First-principles data

When FeV3O8 (space group Cm) is calculated with r2SCAN+U and HSE06, the piezoelectric stress coefficient e33 maximized over crystal orientation is 1.39 C/m2, the highest longitudinal piezoelectric charge constant d is 5.1 pC/N, the largest piezoelectric shear constant d is 5.6 pC/N, the magnitude of dh is 6.5 pC/N, the maximum longitudinal piezoelectric voltage coefficient is 36.7 mV m/N and the maximum thickness-mode electromechanical coupling coefficient k_t² is 4.6 %. We ran r²SCAN on La4Cu4O4SeS3 (space group P4mm) and found that its piezoelectric stress coefficient e33 maximized over crystal orientation is 0.16 C/m2, its highest longitudinal piezoelectric charge constant d is 1.7 pC/N, its largest piezoelectric shear constant d is 4.1 pC/N, its magnitude of dh is 0.8 pC/N, its maximum longitudinal piezoelectric voltage coefficient is 9.7 mV m/N and its maximum thickness-mode electromechanical coupling coefficient k_t² is 0.1 %. When ordered ZnSn0.5Si0.5As2 (space group I-42m) is calculated with r²SCAN, the piezoelectric stress coefficient e33 maximized over crystal orientation is 0.06 C/m2, the highest longitudinal piezoelectric charge constant d is 0.6 pC/N, the largest piezoelectric shear constant d is 1.9 pC/N, the magnitude of dh is 0.0 pC/N, the maximum longitudinal piezoelectric voltage coefficient is 4.5 mV m/N and the maximum thickness-mode electromechanical coupling coefficient k_t² is 0.0 %. When Li6Zr6HCl18 (space group P1) is calculated with r2SCAN and HSE06, the piezoelectric stress coefficient e33 maximized over crystal orientation is 0.22 C/m2, the magnitude of dh is 0.7 pC/N, the maximum longitudinal piezoelectric voltage coefficient is 117 mV m/N, the maximum e31,f is 0.33 C/m2 and the max. energy harvesting FoM is 1.2 GPa. We ran r2SCAN+rVV10 and r2SCAN on AgIn3P2Te2 (space group P-4m2) and found that its piezoelectric stress coefficient e33 maximized over crystal orientation is 0.06 C/m2, its highest longitudinal piezoelectric charge constant d is 1.1 pC/N, its largest piezoelectric shear constant d is 2.9 pC/N, its magnitude of dh is 0.0 pC/N, its maximum longitudinal piezoelectric voltage coefficient is 9.3 mV m/N and its maximum thickness-mode electromechanical coupling coefficient k_t² is 0.0 %. When IrTaO4 (space group I4_1md) is calculated with r²SCAN, the piezoelectric stress coefficient e33 maximized over crystal orientation is 1.21 C/m2, the highest longitudinal piezoelectric charge constant d is 6.1 pC/N, the largest piezoelectric shear constant d is 7.7 pC/N, the magnitude of dh is 1.6 pC/N, the maximum longitudinal piezoelectric voltage coefficient is 35.3 mV m/N and the maximum thickness-mode electromechanical coupling coefficient k_t² is 2.4 %. When MgP3O9 (space group Cc) is calculated with r2SCAN and HSE06, the piezoelectric stress coefficient e33 maximized over crystal orientation is 0.35 C/m2, the highest longitudinal piezoelectric charge constant d is 4.0 pC/N, the largest piezoelectric shear constant d is 10.1 pC/N, the magnitude of dh is 9.1 pC/N, the maximum longitudinal piezoelectric voltage coefficient is 39.1 mV m/N and the maximum thickness-mode electromechanical coupling coefficient k_t² is 1.7 %. We ran r2SCAN+rVV10 and r2SCAN on ordered Mg0.2Zn0.8Te (space group P3m1) and found that its piezoelectric stress coefficient e33 maximized over crystal orientation is 0.09 C/m2, its highest longitudinal piezoelectric charge constant d is 2.1 pC/N, its largest piezoelectric shear constant d is 3.9 pC/N, its magnitude of dh is 0.8 pC/N, its maximum longitudinal piezoelectric voltage coefficient is 24.7 mV m/N and its maximum thickness-mode electromechanical coupling coefficient k_t² is 0.1 %.